Computed values

compound & space group & case & method & remark & result \\
\hline
SrSi4O9 & C2/m & - & DFT-r2SCAN & - & volume 13.7 Å³ per atom \\
Ta2WCo3Ga2As & C222 & (310) surface, no spin & DFT-r2SCAN & may be polar & surface energy 2.73 J/m² \\
CuP$_2$O$_6$ (cupric metaphosphate) & C2/c & - & r2SCAN+U+rVV10 & - & largest atomic moment 0.76 μB; magnetisation 0.00 T; lead of parallel spins over the best other order -2 meV per magnetic atom \\
NiAuBi3 & P21/m & - & r2SCAN+rVV10 & - & net moment 0.00 μB per atom \\
Li7Ag32AuF40 & P4 & (001) surface & DFT-r2SCAN & may be polar & surface energy 0.36 J/m² \\
CdCaO$_2$ & Fd-3m & La substituting for Ca ($\mathrm{La_{Ca}}$) & a hydrogen-like model (on r2SCAN's band mass) & a hydrogen-like estimate & La's donor level below the conduction-band bottom, by HSE06 0.02 eV; defect's deepest level by HSE06, from the nearer band edge 0.02 eV \\
Ga$_6$Y$_{17}$GdO$_{36}$ & Cm & - & PBE0 & - & energy of formation -3.31 eV per atom \\
Ba$_7$PoS$_6$ & R-3 & - & r2SCAN+rVV10 & - & volume 34.4 Å³ per atom \\